Computed values

Formula  Symmetry  System  Functional  Unpaired electron number in the q = +1 state  Unpaired electron number in the q = 0 state  Unpaired electron number in the q = -1 state
lithium calcium germanate (Li2CaGeO4)  I-42m  Ca-on-Li antisite defect  r2SCAN with HSE06 band edges  0.00  1  0.00